Calculations on p-type transport in ordered Mg0.8Cd0.2S (space group P3m1, trigonal) with r²SCAN+SOC yield a maximum S²σ/τ at room temperature of 3.5 ×10¹⁰ W/(m K² s), a maximum S²σ/τ at 600 K of 8.1 ×10¹⁰ W/(m K² s) and a maximum S²σ/τ at 900 K of 14 ×10¹⁰ W/(m K² s).
Calculations on Ba6PdAu (space group P-31c) with r2SCAN meta-GGA yield a modulus of the palladium nuclear quadrupole coupling e²Qq/h of 7.82 MHz, a max. NQR freq. (Pd) of 2.35 MHz, an electric field gradient Vzz at Au of 1.90 ×10²¹ V/m², an Au quadrupolar asymmetry parameter ηQ of 0.00, a modulus of the gold nuclear quadrupole coupling e²Qq/h of 25.1 MHz and a max. NQR freq. (Au) of 12.6 MHz.
Calculations on the Bi2O2Se (103) (I4/mmm)/AlAs (110) (F-43m) interface with r²SCAN+rVV10 with HSE06 band edges yield a CBM of the film relative to the substrate of -1.74 eV.
With r2SCAN meta-GGA, we obtain for BiCa2O6Zr (space group R3, rhombohedral) a Zr–O nearest-neighbor distance of 2.05 Å, a Bi–O nearest-neighbor distance of 2.19 Å and a Ca–O nearest-neighbor distance of 2.31 Å.
With r2SCAN meta-GGA, we obtain for AcLiPt2Sn2 (space group P-3m1, trigonal) an electric field gradient Vzz at Pt of 12.3 ×10²¹ V/m² and a Pt quadrupolar asymmetry parameter ηQ of 0.00.
Calculations on Ir-193 Mossbauer data on IrSiY (space group P21/c, monoclinic) with r2SCAN meta-GGA yield an Ir quadrupole splitting of 2.12 mm/s, an electric field gradient Vzz at Ir of 13.0 ×10²¹ V/m² and an Ir quadrupolar asymmetry parameter ηQ of 0.58.
Calculations on BaFeS5Sm2 (space group I4/mcm, tetragonal) with r2SCAN meta-GGA (remark: 4f levels left out) yield a formation energy relative to the convex hull of 27 meV atom⁻¹ and a total mag. moment w/o 4f contribution of 4 μB per formula unit.
With HSE06+SOC, we obtain for p-type transport in KLiO (space group Cmce, orthorhombic) a Seebeck coefficient (1e+18 cm⁻³ doping, 900 K) of 894 μV/K, a Seebeck coefficient (1e+19 cm⁻³ doping, 900 K) of 695 μV/K, a Seebeck coefficient (1e+20 cm⁻³ doping, 900 K) of 497 μV/K and a Seebeck coefficient (1e+21 cm⁻³ doping, 900 K) of 298 μV/K.
Calculations on Ba3Li2O6Ta (space group P-3m1, trigonal) with r2SCAN meta-GGA yield an electric field gradient Vzz at Li of 0.30 ×10²¹ V/m², a Li quadrupolar asymmetry parameter ηQ of 0.00, a modulus of the lithium nuclear quadrupole coupling e²Qq/h of 0.293 MHz, a max. NQR freq. (Li) of 0.147 MHz, an electric field gradient Vzz at Ta of -6.12 ×10²¹ V/m² and a Ta quadrupolar asymmetry parameter ηQ of 0.00.
With r²SCAN shifted to the HSE06 gap, we obtain for N2PtSr2 (space group I4/mmm, tetragonal) a direct optical absorption onset E_onset at 1 μm⁻¹ of 1.49 eV.
Calculations on B4C (010) (Cm) with a ScSe (100) (Fm-3m) overlayer with r²SCAN+rVV10 (remark: this method failed a lab check: work of separation) yield a work per unit area to separate the interface into two free surfaces of 2.27 J m⁻².
With r²SCAN+SOC, we obtain for In2O6ScV (space group R3, rhombohedral) a magnetocrystalline anisotropy constant of -0.14 MJ/m³ and a magnetocrystalline energy of -0.10 meV per magnetic atom.
With r2SCAN meta-GGA, we obtain for GeLaPt (space group P-6m2, hexagonal) an electric field gradient Vzz at Ge of 2.19 ×10²¹ V/m², a modulus of the germanium nuclear quadrupole coupling e²Qq/h of 10.4 MHz and a max. NQR freq. (Ge) of 1.73 MHz.
With r2SCAN meta-GGA, we obtain for As2CeLaO2Zn2 (space group P4mm, tetragonal) a modulus of the zinc nuclear quadrupole coupling e²Qq/h of 2.33 MHz, a max. NQR freq. (Zn) of 0.666 MHz, an electric field gradient Vzz at O of -0.54 ×10²¹ V/m², an O quadrupolar asymmetry parameter ηQ of 0.68, a modulus of the oxygen nuclear quadrupole coupling e²Qq/h of 0.335 MHz and a max. NQR freq. (O) of 0.093 MHz.
Calculations on O24P6Ta3Te (space group R3, rhombohedral) with r2SCAN meta-GGA yield an rms atomic displacement of tantalum per Cartesian direction at 0 K of 0.029 Å, an rms atomic displacement of phosphorus per Cartesian direction at 0 K of 0.041 Å, an rms atomic displacement of tellurium per Cartesian direction at 0 K of 0.035 Å and an rms atomic displacement of oxygen per Cartesian direction at 0 K of 0.065 Å.
With r²SCAN+SOC, we obtain for Fe3Ti5 (space group P4/mmm, tetragonal) a magnetocrystalline anisotropy constant of -0.0037 MJ/m³ and a magnetocrystalline energy of -0.0025 meV per magnetic atom.
With r²SCAN+SOC, we obtain for GdLiTe2 (space group R-3m, rhombohedral) a Gd orbital moment for magnetization along [0.36 0.72 1] of 0.022 Bohr magnetons.
Calculations on As4Ba2Fe2OTi2 (space group I4/mmm, tetragonal) with r2SCAN meta-GGA yield a ρ × λ (worst axis) of 251 ×10⁻¹⁶ Ω m² and a degree of transport spin polarisation of 26 %.
Calculations on the point defect F_{Te} in Cu3KTe2 (space group C2/m, monoclinic) (Wyckoff site 4i, x = 0.48, y = 0, z = 0.75) with HSE06 hybrid DFT yield a (1+/1-) defect level above the top of the valence band of 0.15 eV and a (1+/1-) defect level below the bottom of the conduction band of 1.21 eV.
Calculations on p-type transport in Heusler Ag2InLi (space group Fm-3m, cubic) with HSE06+SOC yield a maximum S²σ/τ at 600 K of 0.043 ×10¹⁰ W/(m K² s) and a maximum S²σ/τ at 900 K of 0.10 ×10¹⁰ W/(m K² s).
Calculations on Au3Bi4Ce3 (space group I-43d, cubic) (at a temperature of 600 K) with r²SCAN+rVV10 yield a four-phonon share of heat-carrying phonon scattering in per cent of 10 and a percentage contribution of tunneling to thermal conductivity of 18.
With r²SCAN with HSE06 band edges, we obtain for the point defect Cl_{O} in high-temperature BaGeO3 (Wyckoff position 4a at (0.24, 0.62, 0.68), chemical potentials most favourable to the defect) a formation energy at the VBM for charge state +1 of -1.67 eV.
With r2SCAN meta-GGA, we obtain for the 193Ir Mössbauer spectrum of SrScIrO6 (space group P312) an Ir quadrupole splitting of 0.34 mm/s, an electric field gradient Vzz at Ir of 2.22 ×10²¹ V/m² and an Ir quadrupolar asymmetry parameter ηQ of 0.00.
With r2SCAN meta-GGA, we obtain for CIrY2Zn (space group P4/mmm, tetragonal) an electric field gradient Vzz at Ir of -60.7 ×10²¹ V/m², an Ir quadrupolar asymmetry parameter ηQ of 0.00, a modulus of the iridium nuclear quadrupole coupling e²Qq/h of 1198 MHz and a max. NQR freq. (Ir) of 599 MHz.
Calculations on ClH2HgN (space group Pmma, orthorhombic) (at a temperature of 300 K) with r²SCAN+rVV10 yield a lattice contribution to the b-axis thermal conductivity of 1.1 W/m-K and a lattice thermal conductivity along the c axis of 1.2 W/m-K.
Calculations on GaP (100) (F-43m) with an InGaP2 (001) (P-4m2) [zincblende (100)] overlayer, coincidence cell 2 with r²SCAN+rVV10 yield a reversible work per unit area to separate the interface into two free surfaces of 2.75 J m⁻² and an interface dipole barrier of 0.03 eV.
Calculations on Cu6NaSe4 (space group R-3m, rhombohedral) with r2SCAN meta-GGA yield a spectral extent of optical hyperbolicity of 0.11 eV.
With r²SCAN shifted to the HSE06 gap, we obtain for Ba2F6OOs (space group Cc, monoclinic) an index of refraction at 589 nm of 2.57.
With r2SCAN meta-GGA, we obtain for full-Heusler Co2CrSi an AU of 1.7.
Calculations on V2FeIr9 (space group P4/mmm) with r2SCAN meta-GGA yield a Fe quadrupolar asymmetry parameter ηQ of 0.22.
Calculations on CsNiFe2Cl8 (space group C2/m) with HSE06 hybrid DFT yield a calculated energy band gap of 0.52 eV.
Calculations on MgPt2Rh (space group P4/mmm, tetragonal) with r2SCAN meta-GGA yield an electric field gradient Vzz at Pt of -11.0 ×10²¹ V/m² and a Pt quadrupolar asymmetry parameter ηQ of 0.09.